First-principles data

Task: estimate the TASK result for the (110) surface of ZrNbRu2 [Fm-3m] (4.5 Å film).
Answer: N(E) within ~0.2 eV of E_F 0.731 states/eV per atom

Task: estimate the MS-PBEl result for the (100) face of NdNi2P2 (neodymium nickel phosphide) [I4/mmm, no. 139] (3.9-Å-thick slab).
Answer: N(E) within ~0.2 eV of E_F 0.920 states/eV per atom, spin polarization ratio near the Fermi energy 62.17 % and largest local magnetic moment (spin contribution) 3.019 μ_B

Task: estimate the HSE06 hybrid DFT result for the (010) surface of La3NiSi3 [Imm2] (10.8 Å film).
Answer: N(E) within ~0.2 eV of E_F 0.761 states/eV per atom

Task: estimate the r2SCAN meta-GGA result for a (110)-oriented intermetallic CoCuAl2 surface [Fm-3m, no. 225] (4.1-Å-thick slab).
Answer: N(E) within ~0.2 eV of E_F 0.763 states/eV per atom